formula & symmetry & functional & atomic volume [Å3/atom] \\
\hline
zirconium diselenide (ZrSe$_2$) & P$\bar{6}$m2 & r²SCAN+rVV10 & 25.9 \\
In$_6$Zn$_7$ & R$\bar{3}$m & r²SCAN & 20.6 \\
Au$_{12}$Cu$_6$Pd & R$\bar{3}$ & r²SCAN & 15.6 \\
SrNbB$_2$O$_6$ & P$\bar{1}$ & r²SCAN & 12.0 \\